Q: What does r2SCAN+U with the gap of HSE06, with independent particles give for rutile titania?
A: The film's extinction coefficient k at 248 nm is 1.53 and the film's refractive index n at 248 nm is 3.09.

Task: estimate the anisotropic Eliashberg theory in r2SCAN result for Li2Pd2H3 (P4/mmm) (spin-orbit: if heavy).
Answer: superconducting temperature by anisotropic Eliashberg theory in r2SCAN, with any correction for spin-orbit coupling 10.1 K

Q: What does TASK give for tetragonal BeSiSb2 (I-42d, tetragonal)?
A: The theoretical excess of the least direct gap over the band gap in TASK is 0.47 eV.

Task: estimate the DFT (r2SCAN) result for hexagonal LiMn2Te3 (P6322, hexagonal).
Answer: density 5.76 g/cm³, energy above competing phases 57 meV/atom, cohesive energy 3.12 eV/atom and states at Fermi level 0.32 per eV per atom

Task: estimate the DFT (r2SCAN) result for trigonal BSb3N (P-3, trigonal).
Answer: density 5.59 g/cm³, energy above competing phases 4 meV/atom, cohesive energy 4.27 eV/atom and states at Fermi level 0.03 per eV per atom

Q: What does r2SCAN+rVV10 give for tetragonal ZrNb2WO4(AsO4)4 (P4, tetragonal)?
A: The formation energy is -2.12 eV/atom.

Task: estimate the Boltzmann equation in the hybrid HSE06 result for orthorhombic CuCdPt2O6 (Cmmm, orthorhombic) (temperature: 300) (remark: without scattering by spins, k-mesh untested).
Answer: mean lattice thermal conductivity at 300 K by the Boltzmann equation in HSE06 34.32 W/(m K), lattice thermal conductivity in its worst direction at 300 K by the Boltzmann equation in HSE06 21.12 W/(m K) and ratio of the best direction's lattice thermal conductivity to the worst's at 300 K by the Boltzmann equation in HSE06 2.51

Q: What does strained cells' levels (r2SCAN, without spin-orbit coupling) give for monoclinic gold monosulfide (C2/m, monoclinic) (temperature: 600, bands: hse06, carriers: holes, doping: 19)?
A: The holes' deformation potential is 2.4 eV.

Q: What does perturbation theory (r2SCAN) give for monoclinic BiSb3Te6 (C2/m, monoclinic)?
A: The electronic permittivity, as AMSET was given it is 32.5.

Task: estimate the r2SCAN+U result for monoclinic Na3Ga2V3O12 (C2/c, monoclinic).
Answer: theoretical least direct gap 3.61 eV

Task: estimate the r2SCAN+rVV10 result for a (14-50)-oriented surface of rhombohedral Cd6InSb4I3 (R3, rhombohedral).
Answer: surface energy 0.38 J/m2

Q: What does r2SCAN+rVV10 give for orthorhombic Cd2AsP (P212121, orthorhombic)?
A: The formation energy is -0.12 eV/atom.

Q: What does Boltzmann equation in PET-MAD, on a structure that the potential relaxed and DFT didn't give for orthorhombic ZnSi2Se (Pmn21, orthorhombic) (temperature: 300, grain: 20)?
A: The mean lattice thermal conductivity in grains of 20 nm at 300 K by the Boltzmann equation in a learned potential is 3.35 W/(m K).

Task: estimate the r2SCAN+U result for triclinic Nb3V5O20 (P1, triclinic).
Answer: volume 14.1 Å³/atom

Task: estimate the r2SCAN+rVV10 result for a (10-14)-oriented surface of rhombohedral (S6)(As4O6) (R-3m, rhombohedral).
Answer: ionization energy 6.16 eV

Q: What does DFT (PBEsol) give for hexagonal Mo2GaB (P63/mmc, hexagonal)?
A: The density is 8.49 g/cm³, the energy above competing phases is 108 meV/atom and the states at Fermi level is 0.56 per eV per atom.

Task: estimate the r2SCAN+U result for orthorhombic TlCuO (Pnma, orthorhombic).
Answer: formation energy -0.60 eV/atom

Task: estimate the r2SCAN+U result for cubic rubidium nickel fluoride (Pm-3m, cubic).
Answer: formation energy -2.65 eV/atom

Task: estimate the DFT (r2SCAN) result for CaSc3O5 (Cmcm).
Answer: density 4.00 g/cm³, energy above competing phases 18 meV/atom, cohesive energy 6.72 eV/atom and states at Fermi level 0.22 per eV per atom

Task: estimate the r2SCAN with the coupling to phonons result for cubic Zr4BN3 (Pm-3m, cubic).
Answer: Sommerfeld coefficient γ in r2SCAN, with any correction for spin-orbit coupling 8.87 mJ/(mol K²)

Q: What does G0W0@r2SCAN give for tetragonal In4Sn (I4/m, tetragonal) (start: r²SCAN)?
A: The lifetime of electrons at 2 eV by G0W0 is 11.9 fs, the inelastic mean free path of electrons at 2 eV by G0W0 is 16.1 nm, the lifetime of holes at 2 eV by G0W0 is 8.9 fs, the inelastic mean free path of holes at 2 eV by G0W0 is 10.2 nm and the inelastic mean free path of electrons at 5 eV by G0W0 is 3.0 nm.

Q: What does DFT (PBEsol) give for orthorhombic LuMgHf2N4 (Imma, orthorhombic)?
A: The shear modulus is 164 GPa and the Young's modulus is 393 GPa.

Task: estimate the DFT (PBEsol) result for a (132)-oriented surface of orthorhombic copper ditelluride (Imm2, orthorhombic).
Answer: surface energy 0.16 J/m2

Q: What does DFT (r2SCAN) give for the (100) surface of half-Heusler LuNiBi (F-43m) (no spin)?
A: The surface energy is 1.28 J/m2.